Compound  Space group  System  Functional  Remark  Result
(010)-oriented orthorhombic NbPdSi surface  Pnma  9.4-Å-thick slab  DFT-PBEsol  -  density of states within about 0.2 eV of the Fermi level 0.750 states/eV per atom
Mo2SSeTe2  -  neutral Te monovacancy (site 2 of 2) in a sheet, 36 atoms per supercell, pure elements as reference  DFT-r2SCAN  -  formation energy 2.27 eV
(11-20)-oriented rhombohedral CdZn4Se2Te3 surface  R3m  4.2-Å-thick slab  DFT-PBEsol  -  surface energy 0.23 J/m²
monoclinic Ga3AlAs2Sb2  C2  neutral Ga monovacancy (site 2 of 2), 32 atoms per supercell  DFT-r2SCAN  -  mean outward shift of the defect site's first shell of neighbours -0.217 Å; largest shift of a host atom 0.429 Å
InSe  -  slab model of the (001) surface, ≈9 Å thick, In → Al substitution at the outermost In sites  DFT-r2SCAN  -  work function 4.45 eV
HfTiZrS3Se3  R3  -  DFT (LDA)  doubtful: it includes the strain energy of another functional's geometry  formation energy -1.42 eV per atom
mcbirneyite (Cu3V2O8)  -  -  DFT-PBEsol  -  density of states within about 0.4 eV of the Fermi level 0.319 states/eV per atom; spin polarisation near the Fermi level -37.34 %; largest spin moment on one atom 0.505 μB
(10-10)-oriented trigonal Tl2ZrF6 surface  P-3m1  15.8-Å-thick slab  AM05  -  ionization potential 7.21 eV
Mn2NiPtS4O16  C2/m  -  DFT-PBEsol  -  mean distance from Ni to its 6 nearest neighbours 2.067 Å; mean distance from Pt to its 6 nearest neighbours 2.192 Å
monoclinic LiLaC2O6  C2/c  neutral Li-on-La antisite defect, 40 atoms per supercell  DD-RSH-CAM  -  calculated widest gap near the Fermi level 5.462 eV; net spin moment of the cell 2 μB; largest spin moment on one atom 0.662 μB
cubic MgTiCu4  F-43m  Zr replacing Ti, on 1 of 4 sublattice sites  DFT-r2SCAN  -  density of states within about 0.4 eV of the Fermi level 0.580 states/eV per atom
cubic TiNi4Au  F-43m  neutral Au monovacancy, 24 atoms per supercell, pure elements as reference  DFT-r2SCAN  -  formation energy 2.51 eV